First-principles data

* CeMgZr3N6(1 2 1) slab (P21/m): r2SCAN γ_surf 1.61 J m-2